Calculated properties

A surface Ru atom (bonded to 9 Ru, and to C of the adsorbate; 0.1 Å above the adsorbate-free surface's top heavy atom) beside intact adsorbed 2,2,6,6-tetramethyl-3,5-heptanedione (enol) on bare Ru(0001) slab (θ = 0.63 nm⁻²) was studied in RPBE ΔSCF on r2SCAN+rVV10 geometries (remark: its lab check passed, but had no case like this), where its Ru 3d5/2 binding energy (referenced to the Fermi level, calibrated to one measured line) equals 279.58 eV and its Ru 3d5/2 binding energy shift relative to the substrate peak equals -0.42 eV.